DFT results

When cerium yttrium cobalt silicide (CeYCo4Si4) [C2/m] (-2% equibiaxial strain in (001)) is calculated with PET-OMat-S (machine-learned potential), the E_strained − E_unstrained is 10.42 meV/atom and the avg. in-plane stress (+ = tension) is -5.775 GPa.
When magnesium zinc indium oxide (MgZnIn4O8) [F-43m] (-2% equibiaxial strain in (001)) is calculated with DFT-PBE, the E_strained − E_unstrained is 6.671 meV/atom and the avg. in-plane stress (+ = tension) is -3.929 GPa.
We ran DFT-PBE on the Ti-Nb-Co-Al compound Ti2NbCo2Al3 [Pmm2] (-2.4% uniaxial deformation along [100]) and found that its density of states N(E) averaged over approximately EF ± 0.2 eV is 0.902 states/eV per atom, its spin polarisation near the Fermi level is 12.70 %, its largest single-site spin moment (m_max) is 0.644 μ_B, its E_strained − E_unstrained is 2.992 meV/atom and its longitudinal stress in uniaxial tension (+) or compression (−) is -2.290 GPa.
We ran DFT-r2SCAN on manganese tantalum niobium oxide (Mn2TaNbO7) [Cmc21] and found that its largest single-site spin moment (m_max) is 4.580 μ_B.